DFT results

crystal & symmetry & case & theory & computed width of the largest electronic gap close to EF [eV] & computed HOMO-LUMO gap [eV] \\
\hline
HgCd7S7Se & Cm & Cd(i)[0] defect, 32-atom cell & RS-DDH & 1.089 & 1.089 \\